Calculated properties

Formula  Space group  Case  Theory  Remark  Result  lab value
Au2BrI  Amm2  -  PBE+D3  -  N(EF) 0.086 states/eV per atom  -
hafnium nitride  P6_3/mmc, hexagonal  -  r2SCAN meta-GGA  -  N(EF) 0.264 states/eV per atom  -
TiSnS2Se2  P-6m2  at 6 GPa  r²SCAN+rVV10  -  N(EF) 0.296 states/eV per atom  -
InBi  R-3m  -  LDA (VWN)  -  N(EF) 0.569 states/eV per atom; Fermi-surface average of vF 11.96 10⁵ m/s  -
NiCoFe  I4mm, tetragonal  -  DFT-LDA  -  N(EF) 1.322 states/eV per atom; Fermi-surface average of vF 2.399 10⁵ m/s; spin polarization near the Fermi level -69.11 %; highest spin moment of any atom 2.472 Bohr magnetons  -
Cs2AuSbCl6  P4/mmm  at 3 GPa  PBE+D3(BJ)  doubtful  N(EF) 0.133 states/eV per atom  -
In2PSb  R-3m, rhombohedral  -  DFT (PBEsol)  -  N(EF) 0.504 states/eV per atom; GH 23.78 GPa; E_Hill 63.69 GPa; elastic modulus C11 98.18 GPa; elastic modulus C12 51.06 GPa; elastic modulus C13 49.33 GPa  -
Ag5As  R32, rhombohedral  -  WC  -  N(EF) 0.256 states/eV per atom  -
SnGe  F-43m  at 3 GPa  r2SCAN meta-GGA  -  N(EF) 0.003 states/eV per atom  -
NbTiGe2  Amm2, orthorhombic  -0.75% biaxial strain in the (100) plane  DFT (PBEsol)  -  N(EF) 0.428 states/eV per atom; Fermi-surface average of vF 5.923 10⁵ m/s; energy relative to the unstrained structure 1.447 meV atom⁻¹; average in-plane stress (σxx + σyy)/2 (tensile > 0) -1.831 GPa  -
gold  Im-3m, cubic  -  r2SCAN meta-GGA  -  N(EF) 0.282 states/eV per atom; Fermi-surface average of vF 14.64 10⁵ m/s; elastic modulus C11 147.1 GPa; elastic modulus C12 157.0 GPa; elastic modulus C44 56.24 GPa  -
Sr2NbZrO6  P4/mmm  at 12 GPa  DFT (PBEsol)  -  N(EF) 0.213 states/eV per atom  -
NiCoGeSi  P2_1, monoclinic  -1.5% biaxial strain in the (100) plane, other dimensions held  DFT (PBEsol)  -  N(EF) 0.442 states/eV per atom; energy relative to the unstrained structure 7.340 meV atom⁻¹; average in-plane stress (σxx + σyy)/2 (tensile > 0) -7.038 GPa  -
Ag4PdNiSn2  P-4m2  +4.5% shear strain between [001] and [110]  DFT (PBE)  doubtful  N(EF) 0.457 states/eV per atom  -
Pt  Fm-3m  -  DFT-LDA  -  N(EF) 1.894 states/eV per atom; Fermi-surface average of vF 4.370 10⁵ m/s; GH 73.05 GPa; E_Hill 202.8 GPa; elastic modulus C11 373.0 GPa; elastic modulus C12 265.3 GPa  shear modulus 61.2 GPa (fcc), Young's modulus 168 GPa (293 K), C11 346.7 GPa (single crystal, 300 K), C12 251 GPa (fcc)
FeNbSe4  Cm  +1% biaxial strain in the (100) plane, other dimensions held  PBE+rVV10L  -  N(EF) 0.322 states/eV per atom  -
RhCoRu  P3m1, trigonal  -  DFT (PBE)  -  N(EF) 1.234 states/eV per atom; Fermi-surface average of vF 3.960 10⁵ m/s; spin polarization near the Fermi level -18.24 %; highest spin moment of any atom 1.526 Bohr magnetons  -
Pb2Si3Ge5  I-4m2, tetragonal  on the lattice of Sn2Si3Ge5  DFT (PBEsol)  -  N(EF) 0.058 states/eV per atom  -
VZrCa2O6  P4/mmm, tetragonal  -  DFT (PBEsol)  doubtful  N(EF) 0.300 states/eV per atom; highest spin moment of any atom 0.494 Bohr magnetons  -
AlWNb  P-6m2, hexagonal  -  DFT (PBE)  -  N(EF) 0.676 states/eV per atom; Fermi-surface average of vF 4.399 10⁵ m/s  -
VZrH4  R-3m, rhombohedral  -  DFT (PBE)  doubtful  N(EF) 0.522 states/eV per atom; spin polarization near the Fermi level 8.14 %; highest spin moment of any atom 0.913 Bohr magnetons  -
Ge2VSbTe5  P3m1, trigonal  -  optB88-vdW  -  N(EF) 0.504 states/eV per atom; spin polarization near the Fermi level 92.31 %; highest spin moment of any atom 2.125 Bohr magnetons  -
A15 vanadium-gallium  -  at 4 GPa  DFT (PBE)  -  N(EF) 2.114 states/eV per atom  -
LiMoTa2  Fm-3m, cubic  -  DFT (PBE)  -  N(EF) 0.834 states/eV per atom  -